DFT results

[MS-B86bl] La₂Ni₂Al in Immm, no. 71: ΔEf = -0.4 eV/atom